Simulation summary

With N12, we obtain for the (100) surface of RbMnSe2 in I-4m2 (3.9 Å film) a magnetic moment of 1.0 μ_B/atom. Calculations on VO₂ in Pbca, No. 61 with DFT-HSE06 yield a magnetic moment of 0.3 μ_B/atom. Calculations on a (11-20) film of Ti2GaN (about 9 Å thick (on the ordered crystal's own axes), with Zr for the outermost Ti) with DFT-r2SCAN yield a magnetic moment of 0.1 μ_B/atom. With DFT-PBEsol, we obtain for W2Fe3Si in P63/mmc a magnetic moment of 0.7 μ_B/atom. With rev-vdW-DF2, we obtain for ordered CrGaSe₂.₅S₀.₅ in Cm, No. 8 a magnetic moment of 0.6 μ_B/atom. Calculations on V₂TaMoS₈ in Imm2, No. 44 with DFT (LDA) yield a magnetic moment of 0.1 μ_B/atom. Calculations on Ba₄Ir₂O₉ in P3̄m1, No. 164 with v2-sregTM yield a magnetic moment of 0.3 μ_B/atom. With DFT-r2SCAN, we obtain for Fe₈Pt₄NiPd in Amm2, No. 38 a magnetic moment of 1.7 μ_B/atom.